DFT results

Formula; Symmetry; Case; Theory; Remark; Surface energy [J/m2]; experimental value
dhcp aluminum(10-10); -; thickness t = 9.9 Å; MACE-MPA-0 (machine-learned potential); -; 0.80; Al (phase not stated): mean surface energy 1.08 J/m² (at melting point)
Si9C; Imm2; (100) surface, 7.3 Å film; MACE-MPA-0 (machine-learned potential); -; 1.12; -
tetragonal lanthanum dicarbide(110); -; thickness t = 8.4 Å; PBE; -; 0.53; -
WMoGe2Si2; Cmmm; (010) surface, 12.1 Å film; PET-MAD-S 1.6 (machine-learned potential); -; 1.58; -
HfThSi2O8(100); I-4m2, #119; thickness t = 3.4 Å; PBEsol; -; 0.94; -
ordered Cd0.5Hg0.5S0.5Te0.5(11-20); R3m, #160; thickness t = 4.5 Å; PBE; -; 0.09; -
titania-B(001); -; thickness t = 12.5 Å; PBEsol; -; 0.56; TiO2 (rutile, P42/mnm): mean surface energy 2.2 J/m² (calorimetry)
TiCu2Al intermetallic; P4mm, #99; (110)-oriented surface, thickness t = 10.3 Å; PBEsol; doubtful: it includes the strain energy of another functional's geometry; 1.95; -